PBEsol gives Ta2N2SO in P-1 an a-axis lattice constant of 5.126 Å, a cell parameter along the b axis of 5.309 Å, a unit-cell parameter c of 5.415 Å, a density of 10.07 g cm⁻³ and an avg. NN distance r<sub>NN</sub> of 2.093 Å. mBJ predicts that scheelite SrWO<sub>4</sub> ([001], [100] shear strain component = +4.5%) (remark: doubtful) has a directionally averaged hole effective mass (harmonic mean) of 3.184 m_0. r²SCAN predicts that FeCo<sub>9</sub>Pt<sub>2</sub> in P3m1, No. 156 ((11-20) in-plane biaxial strain of +1%) has a net magnetic moment μ of 1.65 Bohr magnetons per atom. BEEF-vdW gives LaCo<sub>6</sub>As<sub>2</sub> in P4/mmm, No. 123 a density of states within about 0.2 eV of the Fermi energy of 0.966 states/eV per atom, a spin polarization around the Fermi energy of -58.27 % and a largest local magnetic moment (spin contribution) of 1.921 μ_B.